Formula, Case, Theory, Remark, "Minimum segregation energy over all sites, relative to a substitutional site in bulk RuAl (negative if bound) [eV]"
Al on the Ru site at the coincidence interface between RuAl(110) and O-terminated α-quartz SiO₂(0001), "antisite coverage of 1 per 1.26 nm², lattice matching 10:6 (surface cells), θ = 0°, ε(SiO₂) = 1.1%, -1%", PBEsol, "not checked against measurements; an idealized interface, with no sites tried inside the SiO2; the partner has distorted; the interface was relaxed in a higher electronic state", -2.08
P substituting for Ru at the RuAl(110)/Ti-terminated TiN(111) coincidence interface, "one solute per 1.64 nm² of interface, lattice-matched at 13:21 surface cells with a 11.3° twist, mismatch strain of 1.7% and -1.2% taken up by TiN", RPBE, "not checked against measurements; an idealized interface, with no sites tried inside the TiN; a lower, rearranged form isn't counted", -0.67